## monoclinic K₂ZrSb₂Se₆ [C2/m, #12]
r²SCAN+rVV10 results
net magnetization: 0.00 Bohr magnetons per atom

## tetragonal SrNbO₃ [I4/mcm, #140]
r²SCAN, from the optical spectrum results
conduction-electron plasma energy: 4.69 eV

## Fe2P-type Pd₂Si
r²SCAN results
net magnetization: 0.00 Bohr magnetons per atom

## monoclinic Ba₂LuAlO₅ [P2₁/m, #11]
HSE results
computed VBM–CBM gap: 4.88 eV

## NaBaHgBi [F-43m], carriers: holes
PBEsol, with HSE06's band energies results
remark: not converged
p-type Seebeck coefficient magnitude predicted by that model for 10¹⁸ carriers/cm³: 550 uV/K

## KTlIn2Se4 [I422], temperature: 300
r²SCAN+rVV10 results
κL along c at 300 K (r2SCAN-BTE): 1.91 W/(m K)

## tetragonal PrCr₂Si₂C [P4/mmm, #123], (113) surface
GGA-PBEsol results
surface energy σ: 1.92 J/m²

## rhombohedral Ni₃PdO₈ [R3̄m, #166], (022̄1) surface, spin polarisation off
r²SCAN results
E_vac − E_VBM: 6.81 eV

## rhombohedral MgSnAsP [R3m, #160]
HSE results
computed VBM–CBM gap: 0.00 eV

## trigonal GaGeAs [P3m1, #156]
HSE results
computed direct gap Eg^dir: 0.88 eV

## rhombohedral Ge₃SiTe₆ [R3, #146]
r²SCAN+rVV10 results
theoretical density: 5.01 g/cm³
formation energy with respect to competing phases: 26 meV atom⁻¹
cohesive energy per atom: 3.24 eV per atom

## rhombohedral MgFe₂PdO₆ [R3, #146]
r²SCAN+U results
largest atomic magnetic moment: 3.93 μB
Js: 0.00 T
energy of the lowest non-ferromagnetic order relative to the ferromagnetic state: -158 meV per magnetic atom

## monoclinic CsTlGe₂Te₄ [P2₁/c, #14]
r²SCAN+rVV10 results
computed VBM–CBM gap: 0.78 eV

## orthorhombic LaCu₂O₄ [Ima2, #46]
r²SCAN+U results
volume: 13.2 Å³ per atom

## rhombohedral Re₃B [R3̄c, #167], (112̄3) surface
r²SCAN results
surface energy σ: 2.57 J/m²

## tetragonal Ti₄TaN₅ [I4/m, #87]
r²SCAN results
volume: 9.7 Å³ per atom